Relaxed structures from a DFT study of these cases:
- C on O's site with added H near the interface of amorphous Al2O3 on amorphous InGa3Zn2O8
- C on O's site near the interface of amorphous Al2O3 on amorphous InGa3Zn2O8

They can include metastable forms and reference structures, such as a clean host or a free molecule. Learned potentials proposed many of the starting structures, and made any amorphous part.

A periodic cell (Al52CGa30HIn10O157Zn20, charge +4, net moment 1 μB), relaxed in r2SCAN:
271
Lattice="11 0 0 0 11 0 0 0 25.3497" pbc="T T T"
O 7.839 9.389 0.185
O 0.269 9.89 0.297
Ga 8.275 4.06 0.353
O 5.442 7.133 0.384
In 2.478 3.875 0.538
Zn 7.527 0.31 0.662
Zn 3.62 0.623 0.687
Ga 9.558 9.101 0.914
Ga 5.477 5.231 0.962
Ga 3.393 7.328 1.005
O 5.887 3.22 1.213
O 3.634 5.454 1.229
O 8.923 5.583 1.158
O 1.488 7.729 1.189
In 10.977 6.213 1.285
O 8.931 2.904 1.633
O 3.04 2.235 1.687
Zn 10.867 2.853 1.74
O 3.279 10.06 1.732
O 0.352 0.991 1.792
Zn 1.427 9.676 1.914
O 6.218 0.383 2.133
O 8.96 10.58 2.09
O 0.79 4.446 2.3
O 9.836 7.829 2.32
Ga 6.015 2.111 2.641
O 5.989 5.563 2.765
Zn 8.275 6.454 2.798
O 3.945 7.795 2.765
O 7.177 8.043 2.901
Ga 10.249 0.366 3.167
Zn 8.655 3.684 3.349
Ga 5.614 7.314 3.404
Ga 3.858 9.858 3.449
In 7.253 10.038 3.384
Ga 2.82 2.004 3.469
O 0.358 9.834 3.602
O 0.918 6.724 3.807
O 4.627 2.598 3.87
Zn 4.76 4.628 3.902
Ga 10.685 8.083 3.945
O 7.232 2.469 3.981
Ga 1.254 4.826 4.053
O 2.903 0.344 4.152
O 9.949 1.883 4.249
O 8.693 5.291 4.327
Zn 2.755 7.15 4.281
O 5.433 9.736 4.379
O 1.736 2.966 4.559
O 3.088 5.247 4.702
O 8.611 10.699 4.857
O 2.975 8.889 5.037
Zn 1.619 10.319 5.09
Ga 8.276 1.531 5.237
O 5.245 7.218 5.22
Ga 5.47 2.499 5.567
O 5.883 4.316 5.64
O 9.96 7.985 5.603
Zn 10.698 2.923 5.762
O 0.476 4.735 5.783
Ga 4.663 8.851 5.984
O 6.619 1.192 6.16
In 7.799 5.015 6.231
O 8.725 2.922 6.497
In 2.428 3.914 6.501
Zn 4.82 5.87 6.463
Zn 10.617 6.301 6.539
In 8.928 9.514 6.578
O 0.526 10.371 6.628
O 4.027 2.488 6.75
O 4.486 10.442 6.988
O 6.935 9.12 7.174
O 0.916 2.511 7.334
Ga 6.266 10.827 7.393
Zn 1.578 0.688 7.526
O 1.129 7.095 7.459
O 9.111 5.799 7.604
Ga 0.733 8.828 7.675
O 3.609 5.133 7.807
O 6.287 5.998 7.783
O 4.175 8.01 7.798
O 8.673 0.26 7.923
In 7.931 2.235 8.431
Zn 2.735 6.791 8.447
O 9.964 8.939 8.401
Ga 4.39 1.912 8.455
Ga 3.771 9.771 8.642
O 3.047 0.74 8.807
O 6.056 1.146 8.751
In 6.133 7.816 8.863
O 1.951 9.441 8.864
Ga 0.224 2.768 9.041
Ga 5.358 4.823 8.998
O 7.017 3.951 9.258
Zn 8.635 5.098 9.315
Ga 9.593 10.817 9.511
O 0.112 0.952 9.585
O 9.528 3.218 9.554
O 5.365 9.648 9.631
O 4.385 3.279 9.698
O 1.459 3.968 9.737
Ga 9.47 7.995 9.913
Zn 1.709 0.076 10.178
O 5.066 6.208 10.257
O 7.698 7.658 10.254
Zn 6.358 0.056 10.507
O 8.236 0.78 10.524
O 2.133 6.903 10.589
Ga 2.888 3.294 10.742
O 9.785 6.295 10.654
O 10.188 9.526 10.831
In 0.606 5.406 11.06
O 2.849 9.951 11.165
H 5.949 4.463 11.431
O 2.422 1.687 11.483
Ga 3.765 6.307 11.501
In 9.285 2.221 11.593
Ga 2.094 8.46 11.732
O 10.864 3.51 11.968
O 3.145 4.62 12.024
Zn 8.217 6.988 12.074
O 5.483 0.566 12.156
C 6.359 3.881 12.256
Zn 3.689 0.122 12.387
O 7.599 4.003 12.508
O 3.536 7.714 12.709
Ga 10.161 9.696 12.73
O 10.471 0.755 12.754
O 8.474 8.811 12.776
Ga 1.207 1.435 12.854
O 5.598 3.147 12.949
O 0.708 8.487 12.973
O 0.616 5.743 13.21
O 2.162 0.067 13.637
Al 0.207 4.091 13.605
Ga 6.322 1.07 13.653
O 8.121 1.793 13.717
Zn 3.981 4.204 13.726
O 1.424 2.846 14
O 7.957 6.484 14.006
O 4.732 5.943 14.123
Al 0.866 7.173 14.19
Ga 7.49 8.942 14.294
Al 7.997 3.464 14.387
O 9.678 3.963 14.399
Al 3.997 7.623 14.466
O 9.88 10.085 14.576
O 6.762 10.552 14.574
Ga 9.536 0.875 14.796
Al 6.334 6.117 14.794
O 5.9 7.971 14.888
O 6.702 4.391 15.122
O 2.389 6.746 15.057
O 3.553 9.306 15.196
O 10.579 7.502 15.344
Al 2.261 10.542 15.29
O 5.525 1.515 15.358
Al 8.975 6.768 15.476
O 3.421 3.736 15.56
Al 1.419 2.579 15.812
O 10.714 1.958 15.857
O 0.845 4.358 15.9
O 2.631 1.233 16.009
Al 2.427 5.232 15.98
O 8.312 8.408 15.989
Al 10.191 9.151 16.091
Al 4.168 2.229 16.181
Al 10.058 3.787 16.216
O 0.904 9.807 16.153
Al 6.658 0.296 16.267
O 8.456 0.46 16.272
O 8.281 3.066 16.272
O 9.202 5.378 16.505
O 6.78 6.317 16.572
Al 7.514 4.685 16.789
Al 6.422 8.061 16.806
Al 4.19 9.36 16.874
O 5.864 9.87 16.988
O 4.412 7.644 17.128
Al 8.486 1.768 17.507
O 2.81 5.399 17.674
O 3.01 10.328 17.655
O 6.785 1.4 17.802
O 1.55 2.698 17.848
O 4.232 2 17.937
Al 1.303 9.611 17.923
O 9.943 3.279 18.048
O 10.361 9.094 18.071
O 1.624 7.87 18.192
Al 2.661 1.077 18.256
Al 3.233 7.063 18.345
O 0.941 0.297 18.498
Al 1.62 4.398 18.547
O 0.258 5.494 18.522
O 6.894 8.118 18.498
Al 10.963 1.873 18.63
O 7.672 4.758 18.571
O 9.466 0.894 18.653
Al 9.555 4.911 18.905
Al 10.936 7.282 18.886
O 9.184 6.736 19.005
Al 5.593 1.6 19.053
Al 7.436 6.551 19.054
Al 9.524 10.258 19.303
Al 6.255 9.456 19.548
O 4.527 8.845 19.584
O 5.441 0.084 19.896
O 2.886 0.84 20.007
O 3.584 6.527 19.974
O 7.951 10.038 20.001
O 6.106 6.147 20.159
O 0.432 1.942 20.308
O 6.243 2.743 20.309
O 2.005 4.161 20.256
Al 1.135 0.175 20.45
O 2.013 9.556 20.405
Al 3.757 10.286 20.517
O 9.82 4.677 20.639
O 0.294 7.352 20.615
O 10.496 10.351 20.739
Al 6.063 4.512 20.823
Al 4.935 7.516 20.885
Al 2.983 5.382 21.097
O 6.358 8.624 21.254
Al 1.315 2.93 21.386
O 4.397 4.404 21.542
Al 1.73 8.123 21.547
Al 0.083 5.79 21.557
Al 7.69 9.645 21.734
Al 6.875 1.827 21.77
O 3.547 8.277 21.925
O 8.516 2.403 22.111
O 7.281 4.79 22.123
O 1.806 6.2 22.083
O 1.091 0.354 22.243
Al 9.022 4.261 22.187
O 3.987 10.917 22.346
O 6.913 0.134 22.438
O 0.325 3.937 22.436
O 2.658 2.433 22.461
Al 10.672 10.225 22.559
O 9.107 9.127 22.673
Al 4.153 3.246 22.836
O 9.771 6.013 22.757
O 5.162 6.59 22.817
O 5.725 2.473 22.928
Al 2.558 0.716 23.034
O 0.802 8.813 23.012
Al 6.62 5.829 23.415
Al 5.396 10.828 23.42
Al 9.293 7.524 23.519
Al 4.233 7.947 23.495
Al 8.954 1.878 23.757
O 10.124 0.573 23.95
O 7.61 7.176 23.968
O 5.478 9.159 24
O 9.349 3.692 24.096
Al 0.138 3.986 24.165
O 4.133 3.511 24.552
O 2.912 7.984 24.627
O 2.178 0.464 24.699
O 7.576 1.879 24.849
Al 5.782 2.555 24.83
O 6.659 4.686 24.82
Al 1.082 8.39 24.773
O 5.151 0.835 24.851
O 0.984 5.214 25.026
O 10.298 7.718 24.964
Al 6.626 8.246 25.019
O 0.629 2.602 25.134
Al 0.506 0.731 25.292

A periodic cell (Al52CGa30HIn10O157Zn20, charge +7), relaxed in HSE06:
271
Lattice="11 0 0 0 11 0 0 0 25.3497" pbc="T T T"
O 7.847 9.373 0.156
Ga 8.277 4.07 0.307
O 5.456 7.128 0.297
O 0.269 9.881 0.288
In 2.522 3.851 0.471
Zn 7.45 0.274 0.629
Zn 3.594 0.629 0.635
Ga 5.496 5.25 0.911
Ga 9.552 9.103 0.898
Ga 3.375 7.299 0.953
O 8.891 5.612 1.091
O 5.894 3.224 1.183
O 3.651 5.438 1.151
In 10.947 6.209 1.232
O 1.477 7.7 1.153
O 8.949 2.938 1.593
O 0.347 1.004 1.747
O 3.013 2.25 1.685
Zn 10.894 2.877 1.69
O 3.233 10.146 1.791
Zn 1.416 9.62 1.9
O 8.941 10.553 2.11
O 6.225 0.39 2.157
O 0.695 4.501 2.348
O 9.838 7.825 2.304
Ga 5.998 2.12 2.614
O 5.958 5.58 2.725
Zn 8.249 6.49 2.721
O 3.93 7.795 2.692
O 7.15 8.067 2.914
Ga 10.258 0.384 3.093
Zn 8.619 3.705 3.281
Ga 5.579 7.329 3.355
In 7.24 10.042 3.404
Ga 2.778 2.023 3.464
Ga 3.83 9.981 3.483
O 0.321 9.844 3.592
Zn 4.704 4.63 3.819
O 4.606 2.601 3.852
O 0.878 6.774 3.912
O 7.202 2.488 3.975
Ga 10.624 8.111 3.957
Ga 1.206 4.881 4.071
O 2.84 0.407 4.24
Zn 2.742 7.184 4.178
O 9.944 1.831 4.251
O 8.669 5.312 4.253
O 5.4 9.817 4.399
O 1.708 3.001 4.569
O 3.073 5.272 4.685
O 2.946 8.918 4.981
O 8.492 10.7 4.958
Zn 1.542 10.285 5.085
Ga 8.263 1.544 5.184
O 5.218 7.274 5.179
Ga 5.45 2.531 5.539
O 5.85 4.345 5.597
O 9.942 8.072 5.649
Zn 10.705 2.919 5.743
O 0.469 4.746 5.823
Ga 4.592 8.886 5.933
In 7.759 5.036 6.095
O 6.633 1.303 6.255
O 8.726 2.946 6.447
Zn 4.758 5.889 6.364
In 2.389 3.902 6.469
Zn 10.615 6.356 6.524
In 8.965 9.586 6.671
O 0.566 10.367 6.718
O 4.024 2.527 6.76
O 4.462 10.466 6.989
O 6.98 9.192 7.256
O 0.875 2.503 7.413
Ga 6.225 10.855 7.374
Zn 1.63 0.724 7.517
O 9.019 5.817 7.468
O 1.011 7.142 7.618
O 3.515 5.171 7.748
O 6.189 5.993 7.751
O 4.132 8.05 7.752
Ga 0.706 8.884 7.836
O 8.75 0.283 8.048
In 7.954 2.19 8.285
Zn 2.691 6.838 8.45
Ga 4.393 1.927 8.45
O 9.965 9.053 8.63
Ga 3.774 9.781 8.641
O 3.051 0.763 8.841
O 6.063 1.17 8.771
In 6.088 7.847 8.768
Ga 5.138 4.918 8.898
O 1.985 9.44 8.987
Ga 0.168 2.675 9.13
O 6.923 3.943 9.132
Zn 8.843 5.068 9.171
O 9.443 3.172 9.54
O 5.337 9.664 9.648
O 4.327 3.327 9.662
Ga 9.54 10.823 9.71
O 0.075 0.916 9.824
O 1.335 3.89 9.896
Ga 9.414 7.969 10.031
H 6.889 3.72 10.077
O 4.903 6.282 10.139
O 7.617 7.672 10.192
Zn 1.773 0.071 10.259
Zn 6.271 0.128 10.542
O 9.852 6.244 10.453
O 8.203 0.779 10.699
O 2.075 6.861 10.7
Ga 2.858 3.261 10.758
In 0.555 5.378 11.192
O 9.863 9.448 11.15
O 2.81 9.914 11.353
O 2.385 1.679 11.548
Ga 3.758 6.253 11.527
O 7.245 4.435 11.701
In 9.169 2.26 11.766
Zn 7.51 6.767 11.844
Ga 2.106 8.382 11.846
O 3.12 4.581 12.031
O 5.435 0.744 12.199
O 10.609 3.65 12.184
Zn 3.701 0.102 12.519
C 6.269 4.576 12.47
O 5.926 5.838 12.75
O 3.498 7.551 12.837
Ga 1.215 1.445 12.957
Ga 9.977 9.152 12.974
O 10.422 1.023 13.113
O 5.627 3.66 13.064
O 0.676 8.348 13.056
O 8.457 7.962 13.206
O 0.653 5.677 13.313
O 7.907 2.397 13.511
Ga 6.443 1.244 13.597
O 2.135 0.086 13.74
Zn 3.741 4.033 13.761
Al 0.232 4.058 13.801
O 1.549 2.895 14.038
Al 0.866 7.079 14.298
Ga 7.256 8.861 14.33
O 7.005 10.61 14.372
O 7.761 5.427 14.455
Al 3.849 7.65 14.611
O 5.747 7.781 14.63
Al 8.204 3.658 14.714
Al 6.02 6.003 14.726
O 9.896 9.898 14.724
O 4.273 5.728 14.828
Ga 10.023 0.778 14.947
O 9.92 3.899 14.952
O 3.663 9.405 15.174
O 5.614 1.457 15.303
Al 8.835 6.656 15.335
O 2.283 6.964 15.275
O 10.477 7.361 15.356
Al 2.321 10.564 15.376
O 3.457 3.539 15.676
O 8.485 0.994 15.896
Al 1.678 2.645 15.893
O 1.152 4.503 15.922
O 7.966 8.089 15.9
Al 2.853 5.359 15.99
Al 6.814 0.302 16.142
O 2.801 1.15 16.13
O 0.168 1.652 16.1
Al 10.485 8.982 16.179
O 1.093 9.664 16.25
Al 4.326 2.122 16.25
O 7.575 3.367 16.346
O 6.371 6.02 16.526
Al 10.509 4.497 16.628
O 9.098 5.6 16.734
Al 4.337 9.43 16.82
O 6.044 9.788 16.795
Al 6.365 7.837 16.851
O 4.46 7.703 17.075
Al 7.502 4.886 17.158
Al 8.477 1.974 17.393
O 2.999 5.461 17.744
O 6.905 1.22 17.774
O 1.679 2.76 17.848
O 3.187 10.275 17.751
O 9.819 3.29 17.872
O 4.37 1.952 17.995
O 10.366 8.985 18.046
Al 1.532 9.548 18.106
O 1.681 7.78 18.232
Al 2.776 1.049 18.253
Al 0.048 1.798 18.303
O 0.207 5.347 18.278
O 1.043 0.253 18.423
O 9.512 0.851 18.357
Al 1.784 4.441 18.531
Al 3.386 7.16 18.464
O 6.941 7.987 18.49
O 7.71 4.841 18.881
Al 10.992 7.28 18.91
Al 5.724 1.47 19.042
Al 9.56 4.893 19.076
Al 9.532 10.297 19.192
O 9.288 6.722 19.257
Al 7.546 6.655 19.427
O 4.546 8.698 19.522
Al 6.281 9.367 19.505
O 5.436 10.948 19.835
O 7.971 10.017 19.907
O 2.909 0.796 20.007
O 0.442 1.966 20.09
O 3.584 6.524 20.085
O 1.983 9.507 20.234
Al 1.129 0.214 20.346
O 6.326 2.656 20.283
O 1.954 4.259 20.273
O 6.091 6.132 20.253
Al 3.764 10.219 20.5
O 0.461 7.18 20.592
O 10.496 10.366 20.634
O 9.945 4.566 20.707
Al 6.106 4.445 20.788
Al 4.96 7.464 20.95
Al 3.026 5.354 21.187
O 6.457 8.546 21.171
Al 1.281 2.894 21.281
O 4.444 4.337 21.52
Al 1.781 8.085 21.521
Al 0.219 5.699 21.652
Al 7.735 9.647 21.66
Al 6.941 1.812 21.779
O 3.58 8.415 21.884
O 1.085 0.365 22.132
O 8.562 2.395 22.119
O 7.306 4.774 22.102
Al 9.043 4.255 22.225
O 1.911 6.209 22.218
O 4.008 10.945 22.315
O 6.939 0.106 22.373
O 2.652 2.412 22.36
O 0.435 3.917 22.454
Al 10.691 10.222 22.474
O 9.144 9.112 22.591
O 9.816 5.994 22.737
Al 4.165 3.153 22.779
O 5.121 6.631 22.765
O 5.747 2.406 22.907
O 0.827 8.824 22.947
Al 2.545 0.711 22.955
Al 6.588 5.835 23.367
Al 5.416 10.86 23.382
Al 9.308 7.517 23.468
Al 4.223 8.01 23.478
Al 8.991 1.859 23.76
O 10.161 0.556 23.902
O 7.61 7.178 23.876
O 5.505 9.18 23.94
O 9.384 3.683 24.079
Al 0.173 3.949 24.161
O 4.132 3.432 24.493
O 2.178 0.446 24.623
O 2.911 8.035 24.61
Al 1.073 8.405 24.732
O 7.598 1.865 24.827
Al 5.798 2.538 24.807
O 6.649 4.683 24.769
O 5.195 0.806 24.863
O 10.303 7.728 24.917
Al 6.643 8.245 24.947
O 0.993 5.169 25.048
O 0.657 2.573 25.117
Al 0.519 0.71 25.254

A periodic cell (Al52CGa30HIn10O157Zn20, charge +6, net moment 1 μB), relaxed in HSE06:
271
Lattice="11 0 0 0 11 0 0 0 25.3497" pbc="T T T"
O 7.849 9.363 0.184
Ga 8.288 4.058 0.315
O 5.452 7.128 0.324
O 0.268 9.874 0.313
In 2.517 3.853 0.487
Zn 7.485 0.273 0.638
Zn 3.598 0.622 0.65
Ga 5.495 5.24 0.924
Ga 9.558 9.089 0.916
Ga 3.38 7.298 0.983
O 8.912 5.587 1.114
O 5.896 3.212 1.195
O 3.651 5.435 1.183
In 10.958 6.199 1.242
O 1.48 7.698 1.18
O 8.96 2.91 1.588
O 3.016 2.243 1.686
Zn 10.905 2.869 1.687
O 0.352 0.997 1.765
O 3.251 10.114 1.778
Zn 1.423 9.64 1.915
O 8.957 10.551 2.115
O 6.24 0.377 2.153
O 0.723 4.486 2.341
O 9.848 7.813 2.319
Ga 6.016 2.104 2.619
O 5.968 5.572 2.735
Zn 8.266 6.465 2.741
O 3.942 7.791 2.722
O 7.172 8.046 2.93
Ga 10.263 0.376 3.119
Zn 8.655 3.663 3.289
Ga 5.597 7.32 3.376
In 7.257 10.029 3.398
Ga 2.796 2.009 3.465
Ga 3.843 9.936 3.473
O 0.342 9.842 3.608
O 4.622 2.587 3.849
Zn 4.722 4.614 3.83
O 0.907 6.755 3.906
O 7.222 2.469 3.975
Ga 10.66 8.099 3.954
Ga 1.23 4.86 4.069
O 2.865 0.381 4.213
Zn 2.763 7.168 4.222
O 9.948 1.841 4.263
O 8.697 5.275 4.252
O 5.419 9.774 4.379
O 1.727 2.988 4.564
O 3.091 5.254 4.7
O 8.539 10.687 4.928
O 2.965 8.908 5.007
Zn 1.577 10.295 5.106
Ga 8.267 1.524 5.208
O 5.228 7.249 5.198
Ga 5.466 2.504 5.535
O 5.871 4.321 5.594
O 9.96 8.039 5.631
Zn 10.712 2.912 5.758
O 0.484 4.733 5.816
Ga 4.627 8.877 5.94
In 7.781 4.997 6.091
O 6.628 1.244 6.209
Zn 4.786 5.856 6.385
O 8.717 2.922 6.477
In 2.409 3.893 6.48
Zn 10.629 6.337 6.519
In 8.985 9.558 6.64
O 4.042 2.526 6.746
O 0.543 10.339 6.699
O 4.505 10.452 6.983
O 6.997 9.157 7.221
O 0.902 2.51 7.392
O 9.028 5.811 7.448
Ga 6.27 10.836 7.396
Zn 1.53 0.685 7.616
O 1.045 7.116 7.598
O 3.549 5.16 7.772
O 6.215 5.962 7.763
O 4.16 8.04 7.772
Ga 0.713 8.853 7.814
O 8.721 0.263 8.003
Ga 4.399 1.918 8.429
In 7.981 2.193 8.358
Zn 2.721 6.83 8.446
O 9.961 9.024 8.57
Ga 3.797 9.786 8.632
O 6.083 1.192 8.748
O 3.076 0.742 8.827
In 6.117 7.836 8.752
Ga 5.197 4.904 8.947
O 1.995 9.443 8.947
Ga 0.226 2.717 9.119
O 6.983 3.982 9.239
Zn 8.829 5.103 9.171
O 9.505 3.205 9.502
O 0.153 0.888 9.639
O 5.403 9.687 9.599
Ga 9.572 10.848 9.648
O 4.371 3.309 9.654
O 1.438 3.919 9.828
Ga 9.407 7.975 10
H 6.963 3.788 10.204
O 5.011 6.272 10.202
O 7.63 7.581 10.181
Zn 1.809 0.055 10.265
O 9.936 6.274 10.354
Zn 6.313 0.153 10.53
O 8.239 0.87 10.587
O 2.174 6.869 10.683
Ga 2.912 3.26 10.761
O 9.886 9.491 11.049
In 0.621 5.425 11.09
O 2.882 9.883 11.308
O 2.396 1.671 11.501
Ga 3.817 6.225 11.546
In 9.114 2.39 11.717
O 7.442 3.976 11.809
Zn 7.361 6.819 11.893
Ga 2.17 8.373 11.865
O 10.715 3.669 12.008
O 3.202 4.556 12.049
O 5.484 0.681 12.192
Zn 3.733 0.102 12.483
C 6.606 4.223 12.799
O 6.124 5.536 12.828
Ga 1.215 1.47 12.917
O 3.58 7.542 12.851
Ga 9.962 9.22 12.874
O 10.427 1.07 12.951
O 8.36 8.147 13.034
O 0.682 8.399 13.009
O 5.678 3.316 13.184
O 0.713 5.744 13.225
Ga 6.365 1.317 13.639
Al 0.261 4.115 13.623
O 2.16 0.105 13.671
O 8.112 2.126 13.72
Zn 3.897 4.04 13.771
O 1.534 2.937 13.977
Al 0.839 7.125 14.271
Ga 7.342 8.934 14.349
O 6.853 10.633 14.447
Al 8.111 3.794 14.499
O 9.739 10.03 14.548
O 9.837 4.053 14.61
O 7.867 5.646 14.552
Ga 9.669 0.997 14.708
Al 6.096 6.036 14.735
Al 3.877 7.634 14.655
O 5.815 7.813 14.709
O 4.331 5.742 14.852
O 2.27 6.947 15.233
O 3.62 9.396 15.18
O 10.46 7.483 15.309
Al 2.286 10.573 15.309
O 5.527 1.476 15.362
Al 8.929 6.662 15.551
O 3.388 3.572 15.672
Al 1.586 2.698 15.832
O 10.839 2.067 15.899
O 1.05 4.492 15.958
Al 2.792 5.356 15.977
O 8.075 8.189 15.966
O 8.471 0.751 16.09
O 2.639 1.197 16.071
Al 10.254 9.139 16.06
O 0.924 9.779 16.086
Al 6.721 0.31 16.195
O 7.735 3.358 16.224
Al 4.202 2.128 16.252
Al 10.348 4 16.343
O 6.45 6.039 16.558
O 9.249 5.449 16.788
Al 6.343 7.872 16.834
Al 4.259 9.437 16.853
O 5.965 9.815 16.888
O 4.417 7.704 17.048
Al 7.564 4.839 17.123
Al 8.456 1.914 17.438
O 2.951 5.495 17.725
O 3.021 10.302 17.653
O 6.818 1.331 17.792
O 1.567 2.743 17.871
Al 1.304 9.608 17.875
O 4.258 1.934 17.989
O 9.806 3.279 17.962
O 10.336 9.125 17.961
O 1.643 7.898 18.241
Al 2.658 1.061 18.266
O 0.943 0.283 18.449
O 9.452 0.91 18.519
Al 10.965 1.868 18.537
Al 1.743 4.46 18.524
O 0.293 5.463 18.509
Al 3.336 7.205 18.461
O 6.879 7.995 18.491
O 7.718 4.855 18.846
Al 0.032 7.254 18.947
Al 9.606 4.967 18.979
Al 5.631 1.511 19.058
O 9.267 6.803 19.178
Al 9.51 10.296 19.22
Al 7.531 6.645 19.373
O 4.484 8.729 19.501
Al 6.235 9.384 19.494
O 5.394 10.972 19.837
O 7.94 10.001 19.911
O 2.862 0.8 20.006
O 3.586 6.517 20.058
O 0.417 1.941 20.233
O 6.275 2.676 20.301
O 2.018 4.181 20.26
O 6.107 6.145 20.275
Al 1.118 0.162 20.413
O 2.005 9.536 20.434
Al 3.729 10.233 20.52
O 9.897 4.641 20.669
O 0.404 7.276 20.656
O 10.475 10.342 20.67
Al 6.097 4.463 20.816
Al 4.942 7.464 20.956
Al 3.014 5.346 21.154
O 6.385 8.589 21.18
Al 1.316 2.904 21.33
O 4.437 4.356 21.546
Al 0.17 5.735 21.622
Al 1.774 8.102 21.583
Al 7.704 9.642 21.663
Al 6.921 1.82 21.781
O 3.59 8.335 21.935
O 8.554 2.386 22.114
O 7.311 4.758 22.121
O 1.055 0.363 22.201
Al 9.056 4.246 22.197
O 1.879 6.177 22.179
O 3.99 10.927 22.329
O 6.919 0.112 22.377
O 2.657 2.406 22.418
O 0.382 3.917 22.437
Al 10.669 10.207 22.512
O 9.111 9.108 22.613
Al 4.167 3.177 22.808
O 9.808 5.991 22.762
O 5.155 6.602 22.806
O 5.743 2.422 22.923
Al 2.534 0.695 22.989
O 0.806 8.815 23.009
Al 6.619 5.818 23.389
Al 5.404 10.842 23.39
Al 9.31 7.516 23.489
Al 4.247 7.964 23.518
Al 8.979 1.858 23.76
O 10.131 0.543 23.942
O 7.62 7.168 23.914
O 5.508 9.17 23.965
O 9.378 3.672 24.085
Al 0.165 3.951 24.154
O 4.142 3.455 24.521
O 2.915 8.009 24.634
O 2.172 0.432 24.657
O 7.589 1.857 24.832
Al 5.797 2.529 24.819
O 6.664 4.679 24.798
Al 1.076 8.398 24.769
O 5.177 0.806 24.858
O 10.299 7.719 24.947
O 0.996 5.165 25.045
Al 6.646 8.238 24.97
O 0.654 2.571 25.114
Al 0.509 0.706 25.268
